Calculated properties

1. amorphous InGaZnO4 of low density (5.24 g/cm³), Zn atom (neighbours O at 1.90, 1.95, 2.07 and 2.13 Å; nearest metal Ga at 2.83 Å), defect-free, quenched sample 6: HSE06 ΔSCF on r²SCAN geometries (remark: not checked against measurements; a learned potential made the glass) ΔEB(Zn 2p) with respect to the pristine-film Zn average 0.23 eV